Calculated properties

Calculations on a (100)-oriented surface of BaCaZr2O6 [Imm2] with the study of adsorption in HSE06 (starting from r²SCAN's structures) yield a fluorine adsorption energy calculated with the HSE06 hybrid functional of 0.45 eV.
Calculations on MgHf2O5 [Cmcm] with HSE06 hybrid DFT yield a theoretical Eg (direct) of 6.45 eV and a bandgap calculated with spin–orbit coupling (SOC) of 6.44 eV.
With HSE06 hybrid DFT, we obtain for MgCd2O3 [P-3m1] a net spin moment of 0.00 μ_B/atom.
Calculations on FePtSb4 [P2/m] with r2SCAN meta-GGA yield a net spin moment of 0.00 μ_B/atom.
With r2SCAN meta-GGA, we obtain for a (100)-oriented surface of NbSn [P2_13] a r2SCAN energy change on adsorption of NH3 without dissociation of -0.87 eV.
Calculations on CaCu16Cd7Sn8S32 [I-42m] with r²SCANh yield a theoretical bandgap energy of 1.03 eV.
With r2SCAN meta-GGA, we obtain for Ni2N [Pnnm] an atomic volume of 9.5 Å³/atom.
With r²SCAN+rVV10, we obtain for InSi2Bi [I-42d] a shear modulus of 30 GPa and a modulus of elasticity in tension of 76 GPa.
Calculations on TaP [I4_1md] with r2SCAN meta-GGA yield a ΔEf of -1.03 eV/atom.
Calculations on TiGeO4 [Cmmm] with an optimally tuned hybrid with spin-orbit coupling yield a theoretical bandgap energy of 3.32 eV.
Calculations on a V_Sr× center in Sr3Au4Ge4 [Immm] with r2SCAN meta-GGA yield a change in total cell magnetization due to one vacancy of 0.00 Bohr magnetons.
With r2SCAN meta-GGA, we obtain for Hf2ZrN4 [Cmcm] a shear modulus of 139 GPa and a modulus of elasticity in tension of 351 GPa.